Computed values

formula; space group; system; functional; remark; quadrupole coupling eQVzz/h of ⁶⁹Ga [MHz]; field-gradient asymmetry η; net spin on the atom (in its Voronoi cell) [electrons]; net s spin on the atom (in its PAW sphere) [electrons]; net p spin on the atom (in its PAW sphere) [electrons]; net d spin on the atom (in its PAW sphere) [electrons]
wurtzite GaN; P63mc; Mn on Ga's site next to a vacancy of Ga, charge -2, spin 3/2, about Cs symmetry, nucleus: Ga with 4 N at 1.94 to 1.95 Å, 3.2 Å from the atom with the most spin, mean of 2 alike, the lower in isotropic coupling's size of 2 such; HSE06; may be spin-contaminated; -1.77; 0.88; 0.008; 0.002; 0.004; 0.002